[r2SCAN+SOC] SrLaAu₃(110) slab (space group Cmcm), 7.9 Å thick film: density of states N(E) averaged over approximately E_F ± 0.2 eV = 0.562 states/eV per atom
[LDA] RbCaBrI₂(010) slab (space group P2₁/m), 9.2 Å thick film: VBM depth below vacuum = 6.03 eV
[HSE06] FeAsTe (space group P21/c), (010) surface, 12.1 Å film: VBM depth below vacuum = 5.75 eV
[PBEsol] V3W5 (space group P4/mmm), (110) surface, 4.4 Å film: γ_surf = 3.38 J/m2